| crystal | space group | system | method | remark | magnetic moment [μ_B/atom] | experimental value |
|---|---|---|---|---|---|---|
| Hf<sub>2</sub>Ir<sub>2</sub>Co<sub>2</sub>SnAl | P-4m2 | - | SCAN | - | 0.4 | - |
| CrRu<sub>5</sub>Si<sub>4</sub> | P4/mmm | - | mBEEF | not the ground state | 0.3 | - |
| Ru<sub>4</sub>FeAl<sub>3</sub> | P4/mmm | -2.25% uniaxial strain along [001], other dimensions held | MS-PBEl | - | 0.0 | - |
| NaAc2FeS6 | Fm-3m | - | HISS | - | 0.3 | - |
| BiMnO<sub>3</sub> | R3 | - | DFT-HSE06 | not the ground state | 0.2 | BiMnO3 (monoclinic perovskite, C2/c): saturation moment per atom = 0.72 μB |
| MnFe<sub>2</sub>Pd<sub>2</sub>Ni<sub>7</sub> | Pmm2 | -3% biaxial strain in the (001) plane | DFT-PBEsol | - | 1.2 | - |
| Li<sub>2</sub>CrBr<sub>4</sub> | C2/m | +0.8% biaxial strain in the (010) plane | DFT-r2SCAN | - | 0.0 | - |
| Co<sub>5</sub>Al | P-62m | +2% biaxial strain in the (0001) plane, other dimensions held | DFT (LDA) | - | 1.1 | - |
| Ba<sub>2</sub>UMnS<sub>6</sub> | Fm-3m | +1% uniaxial strain along [110] | TASK | - | 0.5 | - |
| NbRuCoAl | Pmmm | - | DFT-r2SCAN | - | 0.3 | - |
| Mg<sub>2</sub>V<sub>3</sub>O<sub>8</sub> | C2/m | +3% biaxial strain in the (001) plane, other dimensions held | DFT-PBEsol | - | 0.1 | - |
| HfNbMoS<sub>6</sub> | R3 | - | mBEEF | not the ground state | 0.3 | - |
| Co<sub>5</sub>PdAl<sub>6</sub> | Cmmm | +1.5% uniaxial strain along [010], other dimensions held | DFT-PBEsol | - | 0.1 | - |
| Fe<sub>2</sub>Si | P-3m1 | spins alternating (11-20) planes | DFT-PBEsol | doubtful: a label or description may not fit the structure that was computed | 0.0 | - |
| Mn<sub>6</sub>FeGaO<sub>2</sub> | Fm-3m | - | rMS-RPBEl | - | 2.1 | - |
| CoNi4Pd3 | Cmmm | - | DFT (LDA) | - | 0.7 | - |
| MgNi<sub>6</sub>Ga | P4/mmm | - | TASK | - | 0.3 | - |
| paramontroseite VO<sub>2</sub> | - | - | vdW-DF-C09 | - | 0.3 | - |
| γ′-TiCo<sub>3</sub> | - | +0.8% uniaxial strain along [111] | DFT-PBEsol | doubtful | 0.7 | - |
| TaWCo<sub>6</sub> | Pmm2 | +2% biaxial strain in the (001) plane, other dimensions held | DFT-r2SCAN | - | 0.5 | - |
| K<sub>2</sub>NiPbO<sub>4</sub> | P2/m | spins alternating (100) planes | DFT-HSE06 | - | 0.0 | - |
| Ta<sub>2</sub>Fe<sub>3</sub>Co | R-3m | spins parallel | PBEsol+SOC | - | 0.5 | - |
| HfPdCo | I4mm | - | PBEsol+SOC | - | 0.3 | - |
| CaLaGdCu6 | P6/mmm | - | PBEsol+U | - | 0.8 | - |
| CsCuBr<sub>3</sub> | P6<sub>3</sub>/mmc | - | DFT-HSE06 | - | 0.2 | - |
| BaLaRu<sub>2</sub>O<sub>6</sub> | P4/mmm | - | DFT (LDA) | - | 0.0 | - |
| VPtSe2Te2 | Cm | spins parallel | r2SCAN+D3(BJ) | - | 0.2 | - |
| FeCo<sub>4</sub>AgGa<sub>2</sub> | P4/mmm | on the lattice of FeRh4AgGa2 | DFT-PBEsol | - | 0.9 | - |
| Mn6Si3Ge | R3m | - | SOGGA | - | 0.6 | - |
| PuRh2 | Fd-3m | - | optB86b-vdW | - | 1.6 | - |
| H<sub>4</sub>FeO<sub>2</sub>Br<sub>2</sub> | C2/m | - | M08-SO | - | 0.4 | - |
| TiCu<sub>2</sub> | Cmcm | - | DFT (LDA) | - | 0.2 | - |